Compound  System  Method  Remark  Result
isolated neutral Ni–Sb diatomic system  lowest electronic state found, relative to the separate atoms  scalar-relativistic ωB97M-V  not checked against measurements  interaction energy (0.3 Å apart) 8858.3 eV; interaction energy (0.35 Å apart) 5959.9 eV; interaction energy (0.4 Å apart) 4166.5 eV; interaction energy (0.45 Å apart) 2995.4 eV; interaction energy (0.5 Å apart) 2139.3 eV; interaction energy (0.6 Å apart) 1140.5 eV
an isolated pair of neutral Fe and Sr atoms  lowest electronic state found, relative to the separate atoms  scalar-relativistic LDA  not checked against measurements  interaction energy (0.25 Å apart) 10103.4 eV; interaction energy (0.3 Å apart) 6696.7 eV; interaction energy (0.35 Å apart) 4437.8 eV; interaction energy (0.4 Å apart) 3058.3 eV; interaction energy (0.45 Å apart) 2192.5 eV; interaction energy (0.5 Å apart) 1605.1 eV
isolated neutral Ar–Hf diatomic system  lowest electronic state found, relative to the separate atoms  scalar-relativistic CCSD(T)  not checked against measurements; lacks spin-orbit coupling, which matters here  interaction energy (1 Å apart) 141.3 eV; interaction energy (1.1 Å apart) 94.67 eV; interaction energy (1.2 Å apart) 63.60 eV; interaction energy (1.3 Å apart) 43.64 eV; interaction energy (1.4 Å apart) 30.27 eV; interaction energy (1.5 Å apart) 21.10 eV
isolated neutral B–Cl diatomic system  lowest electronic state found, relative to the separate atoms  scalar-relativistic CCSD(T)  not checked against measurements  interaction energy (0.07 Å apart) 10971.6 eV; interaction energy (0.1 Å apart) 6510.5 eV; interaction energy (0.125 Å apart) 4585.9 eV; interaction energy (0.15 Å apart) 3403.4 eV; interaction energy (0.2 Å apart) 2077.7 eV; interaction energy (0.25 Å apart) 1363.0 eV
isolated neutral Os–Bi diatomic system  lowest electronic state found, relative to the separate atoms  scalar-relativistic Hartree-Fock  not checked against measurements  interaction energy (1 Å apart) 383.3 eV; interaction energy (1.1 Å apart) 248.3 eV
isolated neutral C–Re diatomic system  lowest electronic state found, relative to the separate atoms  scalar-relativistic MP2  not checked against measurements; lacks spin-orbit coupling, which matters here  interaction energy (1.4 Å apart) -2.986 eV; interaction energy (1.5 Å apart) -4.946 eV
isolated neutral Be–Bi diatomic system  lowest electronic state found, relative to the separate atoms  scalar-relativistic ωB97M-V  not checked against measurements  interaction energy (0.45 Å apart) 780.3 eV; interaction energy (0.5 Å apart) 584.3 eV; interaction energy (0.6 Å apart) 345.2 eV; interaction energy (0.7 Å apart) 208.5 eV
an isolated pair of neutral F and Mg atoms  lowest electronic state found, relative to the separate atoms  scalar-relativistic PBE0  not checked against measurements; the basis may hold a barely bound electron too tightly  interaction energy (0.125 Å apart) 5765.5 eV
isolated neutral Zn–Y diatomic system  lowest electronic state found, relative to the separate atoms  scalar-relativistic LDA  not checked against measurements  interaction energy (1.2 Å apart) 53.77 eV; interaction energy (1.3 Å apart) 35.58 eV; interaction energy (1.4 Å apart) 23.81 eV; interaction energy (1.5 Å apart) 16.07 eV; interaction energy (1.6 Å apart) 10.88 eV; interaction energy (1.8 Å apart) 4.907 eV
isolated neutral Ti–Se diatomic system  lowest electronic state found, relative to the separate atoms  scalar-relativistic PBE0  not checked against measurements  interaction energy (0.25 Å apart) 8062.8 eV; interaction energy (0.3 Å apart) 5250.7 eV; interaction energy (0.35 Å apart) 3624.4 eV; interaction energy (0.4 Å apart) 2560.1 eV; interaction energy (0.45 Å apart) 1784.9 eV; interaction energy (0.5 Å apart) 1278.0 eV
an isolated pair of neutral Rh and W atoms  lowest electronic state found, relative to the separate atoms  scalar-relativistic r2SCAN  not checked against measurements; lacks spin-orbit coupling, which matters here  interaction energy (1.8 Å apart) -1.287 eV; interaction energy (2 Å apart) -3.170 eV
an isolated pair of neutral Ru and Ir atoms  lowest electronic state found, relative to the separate atoms  scalar-relativistic Hartree-Fock  not checked against measurements  interaction energy (0.4 Å apart) 7685.6 eV; interaction energy (0.45 Å apart) 5329.7 eV; interaction energy (0.5 Å apart) 3776.5 eV; interaction energy (0.6 Å apart) 2046.1 eV; interaction energy (0.7 Å apart) 1177.3 eV; interaction energy (0.8 Å apart) 687.1 eV
an isolated pair of neutral Ti and Cs atoms  lowest electronic state found, relative to the separate atoms  scalar-relativistic Hartree-Fock  not checked against measurements  interaction energy (2.2 Å apart) 4.410 eV; interaction energy (2.4 Å apart) 2.909 eV; interaction energy (2.6 Å apart) 2.110 eV; interaction energy (2.8 Å apart) 1.644 eV
an isolated pair of neutral B and Al atoms  lowest electronic state found, relative to the separate atoms  scalar-relativistic PBE0  not checked against measurements  interaction energy (0.7 Å apart) 75.64 eV; interaction energy (0.8 Å apart) 49.91 eV; interaction energy (0.9 Å apart) 34.41 eV; interaction energy (1 Å apart) 24.09 eV; interaction energy (1.1 Å apart) 16.64 eV; interaction energy (1.2 Å apart) 11.12 eV
isolated neutral Ba–Re diatomic system  lowest electronic state found, relative to the separate atoms  scalar-relativistic CCSD(T)  not checked against measurements; lacks spin-orbit coupling, which matters here  interaction energy (2 Å apart) 2.592 eV; interaction energy (2.2 Å apart) 0.412 eV; interaction energy (2.4 Å apart) -0.205 eV
isolated neutral Cu–Y diatomic system  lowest electronic state found, relative to the separate atoms  scalar-relativistic PBE0  not checked against measurements  interaction energy (0.25 Å apart) 11431.0 eV; interaction energy (0.3 Å apart) 7385.5 eV; interaction energy (0.35 Å apart) 4929.4 eV; interaction energy (0.4 Å apart) 3440.9 eV; interaction energy (0.45 Å apart) 2454.5 eV; interaction energy (0.5 Å apart) 1789.8 eV
an isolated pair of neutral Si and Ti atoms  lowest electronic state found, relative to the separate atoms  scalar-relativistic Hartree-Fock  not checked against measurements  interaction energy (1 Å apart) 75.26 eV; interaction energy (1.1 Å apart) 48.47 eV; interaction energy (1.2 Å apart) 31.84 eV; interaction energy (1.3 Å apart) 21.59 eV; interaction energy (1.4 Å apart) 14.72 eV; interaction energy (1.5 Å apart) 10.10 eV
isolated neutral Al–Xe diatomic system  lowest electronic state found, relative to the separate atoms  scalar-relativistic Hartree-Fock  not checked against measurements  interaction energy (2 Å apart) 5.716 eV; interaction energy (2.2 Å apart) 3.244 eV; interaction energy (2.4 Å apart) 1.915 eV; interaction energy (2.6 Å apart) 1.165 eV; interaction energy (2.8 Å apart) 0.720 eV; interaction energy (3 Å apart) 0.447 eV
an isolated pair of neutral H and Sn atoms  lowest electronic state found, relative to the separate atoms  scalar-relativistic Hartree-Fock  not checked against measurements  interaction energy (1.2 Å apart) 2.800 eV; interaction energy (1.3 Å apart) 0.857 eV; interaction energy (1.4 Å apart) -0.375 eV
isolated neutral Sr–Ba diatomic system  lowest electronic state found, relative to the separate atoms  scalar-relativistic Hartree-Fock  not checked against measurements  interaction energy (1.4 Å apart) 74.40 eV; interaction energy (1.5 Å apart) 54.50 eV; interaction energy (1.6 Å apart) 40.43 eV; interaction energy (1.8 Å apart) 22.74 eV; interaction energy (2 Å apart) 13.05 eV; interaction energy (2.2 Å apart) 7.698 eV
isolated neutral Sb–Cs diatomic system  lowest electronic state found, relative to the separate atoms  scalar-relativistic Hartree-Fock  not checked against measurements  interaction energy (0.35 Å apart) 10040.3 eV; interaction energy (0.4 Å apart) 7047.8 eV; interaction energy (0.45 Å apart) 5069.3 eV; interaction energy (0.5 Å apart) 3747.2 eV; interaction energy (0.6 Å apart) 2103.5 eV; interaction energy (0.7 Å apart) 1263.9 eV
isolated neutral N–Re diatomic system  lowest electronic state found, relative to the separate atoms  scalar-relativistic PBE0  not checked against measurements; lacks spin-orbit coupling, which matters here  interaction energy (0.8 Å apart) 134.2 eV; interaction energy (0.9 Å apart) 74.39 eV; interaction energy (1 Å apart) 40.11 eV; interaction energy (1.1 Å apart) 20.11 eV; interaction energy (1.2 Å apart) 8.302 eV; interaction energy (1.3 Å apart) 1.216 eV
an isolated pair of neutral C and Ru atoms  lowest electronic state found, relative to the separate atoms  scalar-relativistic CCSD(T)  not checked against measurements  interaction energy (0.15 Å apart) 8712.1 eV; interaction energy (0.2 Å apart) 5138.0 eV; interaction energy (0.25 Å apart) 3268.8 eV; interaction energy (0.3 Å apart) 2145.5 eV; interaction energy (0.35 Å apart) 1454.9 eV; interaction energy (0.4 Å apart) 1019.8 eV
isolated neutral Br–W diatomic system  lowest electronic state found, relative to the separate atoms  scalar-relativistic ωB97M-V  not checked against measurements; lacks spin-orbit coupling, which matters here  interaction energy (1.8 Å apart) 2.749 eV; interaction energy (2 Å apart) -1.415 eV; interaction energy (2.2 Å apart) -3.198 eV
isolated neutral V–Pt diatomic system  lowest electronic state found, relative to the separate atoms  scalar-relativistic LDA  not checked against measurements; lacks spin-orbit coupling, which matters here  interaction energy (1.6 Å apart) 0.349 eV; interaction energy (1.8 Å apart) -4.276 eV; interaction energy (2 Å apart) -5.570 eV
isolated neutral Co–Ni diatomic system  lowest electronic state found, relative to the separate atoms  scalar-relativistic Hartree-Fock  not checked against measurements  interaction energy (1.2 Å apart) 33.70 eV; interaction energy (1.3 Å apart) 22.98 eV; interaction energy (1.4 Å apart) 15.87 eV; interaction energy (1.5 Å apart) 11.35 eV; interaction energy (1.6 Å apart) 8.372 eV; interaction energy (1.8 Å apart) 4.597 eV
isolated neutral He–V diatomic system  lowest electronic state found, relative to the separate atoms  scalar-relativistic r2SCAN  not checked against measurements  interaction energy (0.05 Å apart) 9300.8 eV; interaction energy (0.07 Å apart) 5907.8 eV; interaction energy (0.1 Å apart) 3508.2 eV; interaction energy (0.125 Å apart) 2480.4 eV; interaction energy (0.15 Å apart) 1847.4 eV; interaction energy (0.2 Å apart) 1125.6 eV
isolated neutral Os–Au diatomic system  lowest electronic state found, relative to the separate atoms  scalar-relativistic r2SCAN  not checked against measurements; lacks spin-orbit coupling, which matters here  interaction energy (2 Å apart) 0.466 eV; interaction energy (2.2 Å apart) -1.764 eV; interaction energy (2.4 Å apart) -2.369 eV
isolated neutral S–Cu diatomic system  lowest electronic state found, relative to the separate atoms  scalar-relativistic CCSD(T)  not checked against measurements  interaction energy (0.6 Å apart) 505.9 eV; interaction energy (0.7 Å apart) 278.0 eV; interaction energy (0.8 Å apart) 157.1 eV; interaction energy (0.9 Å apart) 92.81 eV; interaction energy (1 Å apart) 56.97 eV; interaction energy (1.1 Å apart) 35.68 eV
isolated neutral N–Sr diatomic system  lowest electronic state found, relative to the separate atoms  scalar-relativistic r2SCAN  not checked against measurements  interaction energy (1 Å apart) 41.72 eV; interaction energy (1.1 Å apart) 24.41 eV; interaction energy (1.2 Å apart) 14.15 eV; interaction energy (1.3 Å apart) 7.994 eV; interaction energy (1.4 Å apart) 4.198 eV; interaction energy (1.5 Å apart) 1.764 eV
isolated neutral Rh–Pt diatomic system  lowest electronic state found, relative to the separate atoms  scalar-relativistic PBE0  not checked against measurements  interaction energy (0.4 Å apart) 7888.9 eV; interaction energy (0.45 Å apart) 5471.0 eV; interaction energy (0.5 Å apart) 3891.7 eV; interaction energy (0.6 Å apart) 2122.8 eV; interaction energy (0.7 Å apart) 1219.2 eV; interaction energy (0.8 Å apart) 709.0 eV
isolated neutral N–O diatomic system  lowest electronic state found, relative to the separate atoms  scalar-relativistic CCSD(T)  not checked against measurements  interaction energy (0.6 Å apart) 68.80 eV; interaction energy (0.7 Å apart) 29.54 eV; interaction energy (0.8 Å apart) 10.09 eV; interaction energy (0.9 Å apart) -0.038 eV; interaction energy (1 Å apart) -4.577 eV